DFT results

ordered Hf0.5Zr0.5V2 (space group F222, #22)
functional: r2SCAN
nearest-neighbour spacing d(V–V): 2.54 Å
d_NN(Zr–V): 2.90 Å
d_NN(Hf–V): 2.91 Å

Sr2Pt3Au4 (space group Fmmm)
functional: r2SCAN
Drude plasma energy ħΩ_p: 3.79 eV
RMS Fermi velocity: 6.37 ×10⁵ m/s
bulk resistivity × electron mean free path: 22.7 ×10⁻¹⁶ Ω m²
minimum plasma energy ħω_p: 3.57 eV
largest principal plasma frequency: 3.91 eV
ρλ along the most favorable axis: 19.7 ×10⁻¹⁶ Ω m²